{"formula": "Na3B20", "sg": "P2/m, #10", "case": "C substituting for B (site 2 of 6), 1 in 40", "xc": "SG4", "density of states N(E) averaged over approximately EF ± 0.4 eV [states/eV per atom]": 0.045}
{"formula": "Ag3Cu", "sg": "R-3m", "xc": "vdW-DF3-opt2", "density of states N(E) averaged over approximately EF ± 0.2 eV [states/eV per atom]": 0.273, "mean Fermi velocity ⟨vF⟩ [10⁵ m/s]": 12.77}
{"formula": "Pt3S4Te2", "sg": "C2/m, #12", "case": "Sb substituting for Te, 1 in 6", "xc": "HSE06+D3(BJ)", "calculated gap between the highest occupied and lowest unoccupied levels [eV]": 0.000}
{"formula": "Zr6RuSn2", "sg": "P-62m, #189", "case": "neutral missing Sn atom, 27-atom cell", "xc": "SOGGA", "density of states N(E) averaged over approximately EF ± 0.4 eV [states/eV per atom]": 1.084}
{"formula": "BaMg2Sn2", "sg": "P4/nmm, #129", "case": "(100)-oriented surface, 9.7 Å film", "xc": "HSE06", "density of states N(E) averaged over approximately EF ± 0.2 eV [states/eV per atom]": 0.242}
{"formula": "Au4In10Bi", "sg": "P-1, #2", "case": "neutral missing Au atom (site 1 of 2), 30-atom cell, from the pure elements", "xc": "PBEsol", "formation enthalpy [eV]": 1.15}
{"formula": "Y2Au2Zn3", "sg": "C2/m, #12", "xc": "LDA", "density of states N(E) averaged over approximately EF ± 0.4 eV [states/eV per atom]": 0.585}
{"formula": "Fe2Pd9Bi", "sg": "P4/mmm, #123", "case": "Pt substituting for Pd (site 2 of 4), 1 in 18", "xc": "PBEsol", "density of states N(E) averaged over approximately EF ± 0.4 eV [states/eV per atom]": 0.901, "spin polarization near the Fermi level [%]": -39.88, "net spin magnetic moment per cell [μ_B]": 18.08, "largest local magnetic moment (spin contribution) [μ_B]": 3.380}
{"formula": "In6GaP7", "sg": "P1, #1", "case": "Se substituting for P (site 2 of 4), 1 in 14", "xc": "HSE06", "calculated widest gap in the density of states around EF [eV]": 1.188, "calculated gap between the highest occupied and lowest unoccupied levels [eV]": 0.000}
{"formula": "TiTaNbMo6", "sg": "Fmm2, #42", "case": "(010)-oriented surface, 13.3 Å film", "xc": "r2SCAN", "surface formation energy [J/m2]": 2.95}
{"formula": "RuCoNi3Ag3", "sg": "P1, #1", "xc": "HSE06", "magnetic moment per atom [μ_B/atom]": 0.82}
{"formula": "Cd6SSe2Te3", "sg": "Pmm2, #25", "case": "neutral Te on the Cd site (site 1 of 4), 24-atom cell", "xc": "HSE06", "calculated widest gap in the density of states around EF [eV]": 0.246, "calculated gap between the highest occupied and lowest unoccupied levels [eV]": 0.000, "net spin magnetic moment per cell [μ_B]": 0.000, "largest local magnetic moment (spin contribution) [μ_B]": 0.000}
{"formula": "AuAg4Sn", "case": "(010) surface slab, about 9 Å thick (on the ordered crystal's own axes), with In for the outermost Sn", "xc": "HSEsol", "calculated electronic band gap [eV]": 0.00}
{"formula": "Sc3RuPd2", "sg": "P4/mmm, #123", "case": "(110)-oriented surface, 9.1 Å film", "xc": "PBEsol", "surface formation energy [J/m2]": 1.64}
{"formula": "BaYMnS4", "sg": "P21/m, #11", "xc": "PBEsol", "density of states N(E) averaged over approximately EF ± 0.4 eV [states/eV per atom]": 0.272, "spin polarization near the Fermi level [%]": 93.26, "largest local magnetic moment (spin contribution) [μ_B]": 3.135}
{"formula": "Ba3Ti2InO9", "sg": "P-3m1, #164", "case": "neutral missing Ti atom, 30-atom cell, from the pure elements", "xc": "r2SCAN", "formation enthalpy [eV]": 15.28}